When H loss from cyclo[CH(O)CH₂CH₂CHCHCH]* to the surface, giving cyclo[CCH(O)CH₂CH₂CHCH]* + H*, on Ru(101̄1) is calculated with r2SCAN+rVV10//rev-vdW-DF2 (remark: the same calculation in rev-vdW-DF2 missed its lab check), the activation barrier from the adsorbed reactant is 0.32 eV.
When GaN (P63mc) with Ge on 6.25% of the Ga sites (2.7×10²¹ cm⁻³) (periodic array of neutral dopants, at the undoped r2SCAN lattice, no spin-orbit coupling) is calculated with LAK on r2SCAN geometries (remark: not checked against measurements), the dopant scattering potential for electrons (rms matrix element times cell volume, between states 0.61 Å⁻¹ apart and 1.21 eV from the band edge) is 83 eV Å³.
We ran ωB97M-V//PBE0-D3(BJ) on the gas-phase reaction SiBr3Cl → SiBr3 + Cl (remark: not checked against measurements) and found that its reaction enthalpy at 298 K is 444.2 kJ/mol.
When the attack of aqueous F⁻ on the oxide of SiGe (modeled by the GeF₃-OSiH₃ cluster) with rupture of the Ge–O bond (3 extra explicit H2O, [etchant] = 1 M, associative pathway) is calculated with ωB97M-V/SMD//B3LYP-D4 (remark: this method missed its lab check; the change with temperature is unreliable), the Gibbs energy barrier at 80 °C (largest rise from the reactants or any minimum reached first) is 50.3 kJ/mol and the log10 of the Eyring rate per bond in s⁻¹ (80 °C, 1 mol/L of etchant) is 5.4.
We ran DFT (r2SCAN) on P42/nmc tetragonal ZrO₂, Ga on 6.25% of cation sites, compensating O vacancies on 1.56% of O sites (εxx = εyy = +1% referred to the polar phase's (001) plane, this phase's own lowest-energy orientation, one SQS realization, Zr₃₀Ga₂O₆₃) (remark: not checked against measurements; the tetragonal cell is distorted, and is tetragonal only on average) and found that its shortest edge of the pseudocubic cell is 5.112 Å, its middle edge of the pseudocubic cell is 5.163 Å and its longest edge of the pseudocubic cell is 5.333 Å.
We ran ωB97M-V//ωB97X-D3(BJ) on the gas-phase dissociative electron attachment e⁻ + Y(NH2) → Y + NH2⁻ (remark: not checked against measurements; an atom's spin-orbit lowering may be too small) and found that its thermochemical threshold energy at 0 K is 3.57 eV.
We ran LAK + Boltzmann transport on bcc Mo(211) after random deposition of 8.2 N atoms/nm² and subsequent annealing (sample-averaged (N = 2), 146 Å² surface area per cell) (remark: the same calculation in r2SCAN missed its lab check) and found that its diffuseness 1 - p of electron scattering (share of drift momentum lost, 0 if specular) is 0.756, its added resistivity times thickness per surface of a thick film (averaged over current directions) is 8.97 μΩ cm nm, its added resistivity times thickness per surface of a thick film (current along [1-1-1]) is 7.90 μΩ cm nm and its added resistivity times thickness per surface of a thick film (current along [01-1]) is 10.03 μΩ cm nm.
When C on O's site in β-Ga2O3 in C2/m (on the O site with 4 Ga neighbours at a mean 2.01 Å, net spin 1 μB at charge -1 and 0 μB at charge -2, in a metastable form at charge -1) is calculated with HISS, the mass-weighted displacement ΔQ between the charge states (-1/-2) is 2.30 amu^½ Å and the largest displacement of an atom between the charge states (-1/-2) is 0.14 Å.
When a substitutional copper impurity at the silicon site in sinoite (Si₂N₂O) (charge 0, spin 3/2, about C1 symmetry, nucleus: Cu with 1 O at 1.81 Å and 3 N at 1.87 to 1.89 Å, part of the defect and with the most spin) is calculated with DD-PBE0 on HSE06 geometries, the net spin on the atom (in its Voronoi cell) is 0.972 electrons.
When the gas-phase reaction Sn(dmamp)2 → Sn(dmamp) + dmamp (dmamp: 1-dimethylamino-2-methyl-2-propoxo) is calculated with a collision-limit estimate on ωB97M-V//PBE0-D3(BJ) (remark: not checked against measurements), the log10 of an upper bound on the high-pressure rate constant in s⁻¹ (200 °C) is -21.9, the log10 of an upper bound on the high-pressure rate constant in s⁻¹ (300 °C) is -14.3 and the log10 of an upper bound on the high-pressure rate constant in s⁻¹ (400 °C) is -8.9.
When SrPd₂Si₂ in I4/mmm (relaxed using the r2SCAN functional) is calculated with PBEsol + Boltzmann transport with a constant relaxation time (remark: the same calculation in r2SCAN missed its lab check on Hall coefficients for a constant mean free path; a component's sign depends on the scattering that is assumed), the ordinary weak-field Hall coefficient at 295 K (negative if electron-like) (field along a) is 1.06 ×10⁻¹⁰ m³/C, the ordinary weak-field Hall coefficient at 295 K (negative if electron-like) (field along c) is -0.379 ×10⁻¹⁰ m³/C and the ordinary weak-field Hall coefficient at 295 K (negative if electron-like) (averaged over directions) is 0.583 ×10⁻¹⁰ m³/C.
We ran ωB97M-V without VV10//ωB97X-D3(BJ) on gaseous Ru(NH2) (name: amidoruthenium) (remark: not checked against measurements) and found that its mean static electronic polarizability is 8.20 Å³.
We ran PBEsol ΔSCF on HSE06 geometries on a Ga atom (bonded to 1 H at 1.83 Å and 4 N at 1.97 to 2.03 Å; bonded to the added H; 6.1 Å into the GaN from the interface at the Ga face (0001) of GaN) at interstitial H (charge -1; 5.5 Å into the GaN from the interface at the Ga face (0001) of GaN) in a stack of Al₀.₂₅Ga₀.₇₅N grown pseudomorphically on GaN(0001) (remark: atoms' shifts narrowly missed their lab check; one small model of the interface; the alloy is an ordered stand-in) and found that its core-level Ga 2p binding-energy shift (relative to the same atom without the defect) is -0.66 eV, its initial-state part of the Ga 2p shift (relative to the same atom without the defect) is -0.65 eV and its final-state (screening) part of the Ga 2p shift (relative to the same atom without the defect) is -0.01 eV.
We ran harmonic transition-state theory on optB88-vdW//rev-vdW-DF2 on H atom transfer from adsorbed SiH₂F₂ to the Si-terminated Mo₃Si(110) surface, leaving SiHF₂* (remark: the same calculation in rev-vdW-DF2 missed its lab check on barriers; no saddle was found on the path) and found that its log10 of the forward rate constant in s⁻¹ (200 °C) is 9.4, its log10 of the forward rate constant in s⁻¹ (300 °C) is 10.1, its log10 of the forward rate constant in s⁻¹ (400 °C) is 10.7 and its log10 of the reaction probability per collision from the gas (300 °C) is 0.0.
When the gas-phase DEA reaction AsOCl + e⁻ → AsCl⁻ + O is calculated with B2GP-PLYP-D3(BJ)//ωB97X-D3(BJ) (remark: not checked against measurements), the thermochemical threshold energy at 0 K is 3.96 eV.
When Ru_i in amorphous Si₄O₅N₂ (in charge state -1, EF = (E_VBM + E_CBM)/2, averaged over the most favourable site per cell) is calculated with PBEsol on r2SCAN geometries (remark: not checked against measurements; a learned potential made the glass), the solution energy (against bulk Ru) is 3.88 eV and the solution energy (against a free Ru atom) is -3.88 eV.
We ran LAK on r2SCAN geometries on a Zn atom (bonded to 4 O; 3.85 Å from the defect) at interstitial H (charge +1; as a hydroxyl; nearest metals In at 2.5 Å, In at 2.7 Å, In at 2.7 Å, Zn at 2.8 Å and Zn at 2.9 Å) in indium zinc oxide (amorphous, 1 In per 1 Zn) (remark: such values missed their lab check; a learned potential made the glass; includes a lasting rearrangement of the glass) and found that its quadrupole coupling C_Q of ⁶⁷Zn is 11.8 MHz.
We ran RPBE//r2SCAN+rVV10 on the etch step (*N)2(*NH)Si(OH) + HF(g) → (*N)2(*NH)SiF + H2O(g) (HF replacing OH, with a neighbouring group of the surface as the proton's relay) on β-Si₃N₄(0001) with OH and NH coverages of 6.0 and 6.0 nm⁻² (lateral cell size: 1.50 nm²) (remark: not checked against measurements; the surface is metastable, as it has a lower form) and found that its adsorption energy before reaction (negative if bound) is -0.27 eV, its reaction energy (from the separated reactants to the separated products) is -0.41 eV, its reaction energy (from the separated reactants to the adsorbed products, before desorption) is -0.50 eV and its desorption energy of the gaseous product is 0.08 eV.
When Rh(acac)(CO)2 adsorbed on Rh(111) precovered with 10.2 H per nm² (1.57 nm² cell, acac: acetylacetonate) is calculated with rev-vdW-DF2, the shortest bond from adsorbate Rh to surface Rh is 2.53 Å, the shortest bond from adsorbate C to surface Rh is 1.95 Å, the longest C-C bond length within the adsorbate is 1.50 Å, the longest Rh-O bond length within the adsorbate is 2.12 Å, the longest C-O bond length within the adsorbate is 1.27 Å and the longest Rh-C bond length within the adsorbate is 2.05 Å.
When polar orthorhombic ZrO₂ (space group Pca2₁) ((111)-oriented film under -1% epitaxial (biaxial) strain, coherent switching in which polar and spacer layers interchange) is calculated with r2SCAN+rVV10, the volume per cation site (at the transition state) is 33.74 Å³ and the calculated band gap (at the transition state) is 4.7 eV.
We ran r2SCAN+rVV10 on a free-standing graphene sheet with a six-atom vacancy (one ring), O substituted at its 6 edge sites and one O₂ molecule on top (in its physisorption well on the way out) and found that its distance of its centre of mass from the sheet's mid-plane is 1.96 Å, its lateral distance of its centre of mass from the defect's centre is 0.45 Å, its acute angle between the molecule's axis and the sheet's normal is 55 degrees, its Bader charge of the molecule is -0.01 e, its shortest distance from the molecule's O to the sheet's O is 3.09 Å and its O-O bond length in the molecule is 1.224 Å.
We ran r2SCAN+rVV10 on a stack of MoSe2, MoSe2 and WSe2 (bottom to top) in AbA CaC AbA stacking (sites lettered from the bottom, anions in capitals, strained to a common lattice) (remark: not checked against measurements) and found that its valence band maximum relative to the vacuum above (at Γ) is -5.240 eV, its share of the valence band maximum on layer 1 from the bottom is 14 %, its share of the valence band maximum on layer 2 from the bottom is 51 %, its share of the valence band maximum on layer 3 from the bottom is 35 %, its conduction band minimum relative to the vacuum above (at 0.56 of the way from Γ to K) is -4.024 eV and its share of the conduction band minimum on layer 1 from the bottom is 32 %.
When the gas-phase ion-pair formation e⁻ + thiophene → C4H3S⁺ (SMILES [c]1ccsc1) + H⁻ + e⁻ is calculated with B2GP-PLYP-D3(BJ)//ωB97X-D3(BJ) (remark: not checked against measurements; a ground state's spin is unsure), the thermochemical threshold energy at 0 K is 13.04 eV.
We ran DFT (r2SCAN) on Al-doped Si (Fd-3m, 2.3×10²⁰ cm⁻³, 0.463 at.% substitutional Al) (periodic charge-neutral doping, pristine r2SCAN lattice constants, SOC not included) (remark: not checked against measurements) and found that its Fermi level below the valence band edge (undoped host with as many holes in rigid bands) is 0.118 eV and its density of states at the Fermi level (undoped host with as many holes in rigid bands) is 3e+21 per eV per cm³.
We ran transition-state theory on r2SCAN+rVV10 with RPBE's prefactor on a single Ru adatom on the Co(0001) surface whose outermost layer is one-quarter Pd (remark: not checked against measurements; the added element's arrangement is assumed) and found that its rate per path of hopping in the easiest direction (25 °C) is 0.54 s⁻¹, its rate per path of hopping in the easiest direction (100 °C) is 220 s⁻¹, its rate per path of hopping in the easiest direction (250 °C) is 220000 s⁻¹ and its rate per path of hopping in the easiest direction (400 °C) is 9.8e+06 s⁻¹.
When an In atom (bonded to 5 O at 2.02 to 2.61 Å) in amorphous phase of In-Ga-Zn-O with 4:2:3 cation stoichiometry (defect-free, melt-quenched sample 2) is calculated with r2SCAN with semicore states (remark: such values missed their lab check, which had only other elements; a learned potential made the glass), the quadrupole coupling C_Q of ¹¹⁵In is 219 MHz.
When the reaction Mo(MeCp)(CO)2(NO) → Mo(MeCp)(CO)(NO)* + CO* (Mo(MeCp)(CO)2(NO) = dicarbonyl(methylcyclopentadienyl)(nitrosyl)molybdenum) on bare Pt(111) surface (lateral cell area 1.07 nm², under 10 Pa of gas) is calculated with transition-state theory on rev-vdW-DF2//r2SCAN+rVV10 (remark: this method missed its lab check on sticking probabilities; a lower path may exist; its electronic state is in doubt; with estimated vibrations), the Arrhenius activation energy of the reaction from the adsorbed state (250 °C) is 0.23 eV, the log10 of the rate constant of the reaction from the adsorbed state in s⁻¹ (250 °C) is 10.7, the log10 of the reverse rate constant in s⁻¹ (250 °C) is 1.6 and the log10 of the reaction probability per collision (250 °C) is 0.0.
When gaseous GeF (name: fluorogermylidyne radical) is calculated with ωB97M-V without VV10//ωB97X-D3(BJ) (remark: not checked against measurements), the mean static electronic polarizability is 5.45 Å³.
We ran B2GP-PLYP-D3(BJ)//ωB97X-D3(BJ) on the gas-phase DEA reaction CF₃SO₃H + e⁻ → CF₃SO₃⁻ + H (parent molecule: trifluoromethanesulfonic acid) (remark: not checked against measurements) and found that its thermochemical threshold energy at 0 K is -0.71 eV.
When In/Ta co-substituted Pca2₁ Hf₀.₅Zr₀.₅O₂ (In on 3.12% of cation sites, Ta on 3.12% of cation sites) (relaxed lattice parameters and positions (zero stress), one Hf₁₅Zr₁₅InTaO₆₄ SQS, no configurational averaging) is calculated with r2SCAN+rVV10, the effective coordination number of In is 6.6, the mean bond length of In is 2.198 Å, the effective coordination number of Hf is 6.8, the mean bond length of Hf is 2.132 Å, the effective coordination number of Zr is 6.7 and the mean bond length of Zr is 2.144 Å.
When C on Si's site next to a vacancy of Si in 4H-SiC in P63mc (4H polytype, charge -1, spin 3/2, on the hexagonal site of Si and the quasi-cubic site of Si, about Cs symmetry) is calculated with hybrid DFT (HSE06), the net spin on all the C atoms is 2.86 electrons and the net spin on all the Si atoms is 0.14 electrons.
We ran HISS on a Si dangling bond (backed by three Si, a centre of the Pb family) near the interface of SiO₂-covered Si(110) capped with HfO₂ (top interface SiO₂/Si(110), no. 1, 0.8 Å on the Si side) (remark: one site in one model; the same calculation in HSE06 failed its lab check) and found that its transition level above valence band of Si (+1/0) is 0.24 eV and its transition level above valence band of Si (0/-1) is 1.23 eV.